formula	symmetry	case	method	remark	result
VRuCoSi<sub>3</sub>	#160	-	LDA	-	density of states N(E) averaged over approximately E<sub>F</sub> ± 0.2 eV 0.725 states/eV per atom
Ca<sub>2</sub>La<sub>4</sub>Sn<sub>2</sub>AsN	#139	-	MS0	-	density of states N(E) averaged over approximately E<sub>F</sub> ± 0.2 eV 0.559 states/eV per atom
CsVTe<sub>3</sub>	#20	-	r²SCAN	-	density of states N(E) averaged over approximately E<sub>F</sub> ± 0.2 eV 0.269 states/eV per atom
ZrMoS<sub>4</sub>	#8	-	LDA	-	density of states N(E) averaged over approximately E<sub>F</sub> ± 0.2 eV 0.609 states/eV per atom
Zr<sub>2</sub>AlN	#160	on the lattice of Zr2GaN	r²SCAN	-	density of states N(E) averaged over approximately E<sub>F</sub> ± 0.2 eV 0.383 states/eV per atom; average v<sub>F</sub> 4.841 10⁵ m/s; Drude plasma energy ħω_p averaged over directions 4.072 eV; in-plane Drude plasma frequency 4.491 eV; free-carrier plasma energy in the c direction 3.067 eV; direction-averaged ρλ 15.98 10⁻¹⁶ Ω m²
Pt<sub>7</sub>In	#225	-	HSE06	doubtful	density of states N(E) averaged over approximately E<sub>F</sub> ± 0.2 eV 0.847 states/eV per atom
Mg<sub>2</sub>RuSn	#194	on the lattice of Mg2RuGa	vdW-DF-cx	-	density of states N(E) averaged over approximately E<sub>F</sub> ± 0.2 eV 0.560 states/eV per atom
ScC<sub>2</sub>	#191	on the lattice of ScB2	MS0	-	density of states N(E) averaged over approximately E<sub>F</sub> ± 0.2 eV 0.434 states/eV per atom; average v<sub>F</sub> 6.573 10⁵ m/s
cobalt digermanide (CoGe<sub>2</sub>)	#12	-	PBEsol	-	density of states N(E) averaged over approximately E<sub>F</sub> ± 0.2 eV 0.471 states/eV per atom; Drude plasma energy ħω_p averaged over directions 3.655 eV; direction-averaged ρλ 15.85 10⁻¹⁶ Ω m²; structural energy difference relative to the I4/mcm form 17.97 meV/atom
Ru5Pt	P-62m	-	HSE06	-	density of states N(E) averaged over approximately E<sub>F</sub> ± 0.2 eV 0.526 states/eV per atom; G<sub>VRH</sub> 195.2 GPa; E<sub>VRH</sub> 494.7 GPa; C<sub>11</sub> 642.5 GPa; C<sub>12</sub> 208.9 GPa; C<sub>13</sub> 189.7 GPa
SrPtAuZn	#160	on the lattice of SrPtCuZn	PBEsol	-	density of states N(E) averaged over approximately E<sub>F</sub> ± 0.2 eV 0.289 states/eV per atom
copper germanium sulphide (Cu<sub>2</sub>GeS<sub>3</sub>)	#44	-	TM	-	density of states N(E) averaged over approximately E<sub>F</sub> ± 0.2 eV 0.075 states/eV per atom